| crystal | space group | system | functional | remark | result |
|---|---|---|---|---|---|
| (11-20)-oriented InBP2 surface | P3m1, no. 156 | 5.4-Å-thick slab | PBEsol+D3 | doubtful: it includes the strain energy of another functional's geometry | surface energy γ 0.47 J m-2 |
| FeCo3Ni2 | P3m1 | (11-20) surface, 3.7 Å film | PBEsol+DMFT | - | largest long-lived d-shell local moment in the paramagnetic state 2.610 μB; largest unscreened (instantaneous) d-shell local moment 2.821 μB |